Calculated properties

- interstitial H near the interface of nitrided SiO2 on the polar faces of 4H-SiC, 1.5 Å into the amorphous SiO2 from interface 1, the Si face, (0001), of 4H-SiC against nitrided SiO2, bonded to 1 C at charge +2, bonded to 1 C at charge -1: HSE06 (remark: one site in one model; includes a wider rearrangement of the stack; this method missed its lab check) vertical (0 → -1) level relative to the valence band maximum of 4H-SiC 3.33 eV, reorganisation energy released in charge state -1 after vertical charge transition from 0 0.55 eV, vertical (-1 → 0) level relative to the valence band maximum of 4H-SiC 2.03 eV, reorganisation energy released in charge state 0 after vertical charge transition from -1 0.75 eV, configuration-coordinate difference ΔQ between the 0 and -1 charge states 1.6 amu^½ Å